CsRbSb2O6 in Fm-3m; PBEsol; polycrystalline shear modulus in the Voigt-Reuss-Hill approximation 100.5 GPa; E_VRH 239.1 GPa; highest phonon frequency at q = 0 for the cell used in the calculation 668.4 cm⁻¹; CsSbO3–RbSbO3 mixing energy (Pm-3m endmembers as reference) 6.937 meV per atom; Poisson's ratio νH in the Hill approximation 0.189; longitudinal wave velocity of the polycrystalline aggregate 6.219 km/s
GaAl4As4Sb in R3m, No. 160; PET-MAD-S 1.6 (machine-learned potential); polycrystalline shear modulus in the Voigt-Reuss-Hill approximation 36.43 GPa; E_VRH 91.57 GPa
cubic GaP; PBEsol+D3; polycrystalline shear modulus in the Voigt-Reuss-Hill approximation 50.20 GPa; E_VRH 127.1 GPa; elastic tensor component C11 136.0 GPa; elastic tensor component C12 67.41 GPa; elastic tensor component C44 64.80 GPa; Poisson's ratio νH in the Hill approximation 0.265 [measured: shear modulus 56.5 GPa, Young's modulus 139 GPa (polycrystal, 298 K), C11 140.5 GPa (cubic), C12 62.53 GPa (zincblende, single crystal, 300 K, n-type, 1-8e16 cm-3), C44 70.33 GPa (single crystal, 300 K), Poisson's ratio 0.31 (single crystal)]
ScAlN2 in P4/mmm, No. 123; PET-OMAD-S+D3(BJ) (machine-learned potential); polycrystalline shear modulus in the Voigt-Reuss-Hill approximation 193.1 GPa; E_VRH 449.7 GPa; ScN–AlN mixing energy (Fm-3m endmembers as reference) 193.3 meV per atom; Poisson's ratio νH in the Hill approximation 0.164; longitudinal wave velocity of the polycrystalline aggregate 10.59 km/s; polycrystalline shear wave velocity 6.708 km/s
WAlBi in I4mm, No. 107; PET-MAD-S 1.6 (machine-learned potential); polycrystalline shear modulus in the Voigt-Reuss-Hill approximation 80.84 GPa; E_VRH 198.1 GPa; elastic tensor component C11 224.3 GPa; elastic tensor component C12 106.5 GPa; elastic tensor component C13 69.82 GPa; elastic tensor component C33 164.7 GPa
MgCdIn4O8 in F-43m, No. 216; PBEsol; polycrystalline shear modulus in the Voigt-Reuss-Hill approximation 51.06 GPa; E_VRH 136.7 GPa; elastic tensor component C11 189.0 GPa; elastic tensor component C12 116.8 GPa
Ba4ZrTiSn2O12 in I4/mmm; rigid-ion Morse (force field); polycrystalline shear modulus in the Voigt-Reuss-Hill approximation 91.87 GPa; E_VRH 231.6 GPa; highest phonon frequency at q = 0 for the cell used in the calculation 825.8 cm⁻¹; Ba2TiSnO6–Ba2ZrSnO6 mixing energy (P4/mmm endmembers as reference) -4.483 meV per atom
RuCuAl4 in I422, No. 97; PET-OMat-S (machine-learned potential) (remark: doubtful: the cell is unstable against strain in DFT); polycrystalline shear modulus in the Voigt-Reuss-Hill approximation 31.00 GPa; E_VRH 81.90 GPa; elastic tensor component C11 114.2 GPa; elastic tensor component C12 105.7 GPa; elastic tensor component C13 25.02 GPa; elastic tensor component C33 150.2 GPa
InAlN2 in P3m1, No. 156; PBEsol; polycrystalline shear modulus in the Voigt-Reuss-Hill approximation 75.44 GPa; E_VRH 195.9 GPa; elastic tensor component C11 262.5 GPa; elastic tensor component C12 109.6 GPa; elastic tensor component C13 96.70 GPa; elastic tensor component C33 331.7 GPa
TaW2N3 in R32, No. 155; MACE-MPA-0 (machine-learned potential); polycrystalline shear modulus in the Voigt-Reuss-Hill approximation 165.3 GPa; E_VRH 441.2 GPa; highest phonon frequency at q = 0 for the cell used in the calculation 508.8 cm⁻¹; WN–TaN mixing energy (P-6m2 endmembers as reference) 11.22 meV per atom
Mn2SiGe in P21, No. 4; PET-OMat-S (machine-learned potential); polycrystalline shear modulus in the Voigt-Reuss-Hill approximation 96.10 GPa; E_VRH 222.8 GPa
Cd3Hg2Zn2Te7 in R3m; PET-OMat-S+D3(BJ) (machine-learned potential); polycrystalline shear modulus in the Voigt-Reuss-Hill approximation 13.96 GPa; E_VRH 37.62 GPa; elastic tensor component C11 62.17 GPa; elastic tensor component C12 30.32 GPa; elastic tensor component C13 27.87 GPa; elastic tensor component C33 72.81 GPa
α-Al2O3 in R-3c, No. 167; MACE-MPA-0 (machine-learned potential); polycrystalline shear modulus in the Voigt-Reuss-Hill approximation 143.8 GPa; E_VRH 357.5 GPa; elastic tensor component C11 446.9 GPa; elastic tensor component C12 154.6 GPa; elastic tensor component C13 112.4 GPa; elastic tensor component C33 437.3 GPa [measured: shear modulus 162 GPa (corundum), Young's modulus 390 GPa (α, ceramic), C11 496.8 GPa (sapphire, single crystal, 298 K, resonance), C12 158 GPa (sapphire, single crystal), C13 116 GPa (corundum, 298 K), C33 498 GPa (corundum, single crystal, 293 K, ultrasonic)]
TiTaGe2Si2 in C2, No. 5; PET-OMAD-S (machine-learned potential); polycrystalline shear modulus in the Voigt-Reuss-Hill approximation 107.2 GPa; E_VRH 259.3 GPa
Ga4Sb3P in P-43m; PBE; polycrystalline shear modulus in the Voigt-Reuss-Hill approximation 31.87 GPa; E_VRH 78.88 GPa; GaSb–GaP mixing energy (F-43m endmembers as reference) 50.22 meV per atom; Poisson's ratio νH in the Hill approximation 0.237; empirical Vickers hardness estimate 4.813 GPa; longitudinal wave velocity of the polycrystalline aggregate 4.263 km/s
Na4BrCl3 in Pm-3m, No. 221; PBE; polycrystalline shear modulus in the Voigt-Reuss-Hill approximation 13.39 GPa; E_VRH 33.58 GPa; NaCl–NaBr mixing energy (Fm-3m endmembers as reference) 8.950 meV per atom; Poisson's ratio νH in the Hill approximation 0.254; longitudinal wave velocity of the polycrystalline aggregate 4.116 km/s; polycrystalline shear wave velocity 2.365 km/s